First-principles data

| Crystal | Symmetry | Method | Remark | Calculated bandgap [eV] | experimental value |
|---|---|---|---|---|---|
| SOF2 | Pmn21 | HSE06 hybrid DFT | - | 6.70 | - |
| KNbS2 | R3m | HSE06 hybrid DFT | - | 1.26 | - |
| YTiOF5 | I4mm | DD-r2SCANH with spin-orbit coupling | - | 8.93 | - |
| Gd2Si2O7 | C2/m | HSE06 hybrid DFT | - | 6.39 | - |
| VO2 | P4/nmm | HSE06 hybrid DFT | - | 3.17 | VO2 (monoclinic M): band gap = 0.7 eV (approximate, insulating low-temperature phase) |
| In5Ta5O4(CN2)F20 | Cm | HSE06 hybrid DFT | - | 4.11 | - |
| Tl2HgS4 | P-42m | HSE06 hybrid DFT | - | 1.18 | - |
| NbP2S8 | P-4n2 | HSE06 hybrid DFT | - | 2.53 | - |
| Al2TiO5 | P-1 | HSE06 hybrid DFT | - | 5.20 | - |
| MgTeSe | Pmn2_1 | HSE06 with spin-orbit coupling | - | 1.09 | - |
| Ti2Nb2W2Zn | I4mm | DFT-LDA | - | 0.00 | - |
| Hg2ZnTe3 | Cc | r2SCAN meta-GGA | without spin-orbit coupling | 0.16 | - |
| ZnSi5As2 | P-4m2 | HSE06 hybrid DFT | - | 0.78 | - |
| CaGdTiTaO7 | Imma | HSE06 hybrid DFT | - | 4.57 | - |
| BeGaAsTe | R3m | DD-r2SCANH with spin-orbit coupling | - | 1.60 | - |
| PbGeO3 | Cmc2_1 | r2SCAN meta-GGA | - | 3.48 | PbGeO3 (phase not stated): optical gap = 3.94 eV (powder, nanostructure, flower-like microstructures of nanorods 100-300 nm wide, optical absorption edge) |
| GaZr2TaO8 | P-1 | HSE06 hybrid DFT | - | 5.10 | - |
| CuGaGe2P4 | I-4 | r2SCAN+rVV10 | - | 0.88 | - |
| ZnAlAsS | R3m | HSE06 hybrid DFT | - | 2.22 | - |
| KTb2AgSe4 | Cmcm | HSE06 hybrid DFT | 4f levels left out | 1.89 | - |
| K2NaGaH2F4 | I4/mmm | HSE06 hybrid DFT | - | 6.94 | - |
| SrCaYInTe4 | P2/m | HSE06 hybrid DFT | - | 1.21 | - |
| spinel MnIn2O4 | - | r2SCAN+U | - | 1.51 | - |
| W8N | Fmm2 | r2SCAN meta-GGA | - | 0.00 | - |
| ZnGaAlGeAs4 | I-4 | HSE06 hybrid DFT | - | 1.23 | - |
| KV4O10F | Cm | r2SCAN meta-GGA | - | 1.79 | - |
| ThAgPO | P4/nmm | r2SCAN meta-GGA | - | 0.17 | - |
| BaAg2SiS4 | I-42m | HSE06 hybrid DFT | - | 2.02 | band gap = 2.2 eV (tetragonal) |
| brucite (Mg(OH)2) | - | HSE06 hybrid DFT | - | 6.45 | - |
| Ga2SnS3 | P3m1 | HSE06 hybrid DFT | - | 1.95 | - |
| Sb2Te3 | P-3m1 | r2SCAN+rVV10 | - | 0.36 | Sb2Te3 (rhombohedral, R-3m): band gap = 0.3 eV |
| Y4PtAu3Sn4 | P-43m | DFT (PBEsol) | - | 0.00 | - |